A surface Pt atom (bonded to 9 Pt, and to In of the adsorbate; level with the adsorbate-free surface's top heavy atom; one of 3 alike) beside reacted InMe3 (split into CH3In (on Pt) and 2 × CH3 (on Pt)) on Pt(111) (clean surface) (surface concentration Γ = 0.94 nm⁻²) was studied in r2SCAN+rVV10 (remark: other products may be lower), where its minimum Pt–Pt bond length equals 2.74 angstrom, its longest Pt–Pt bond length equals 2.86 angstrom and its Pt(surface)-In(adsorbate) bond distance equals 2.67 angstrom.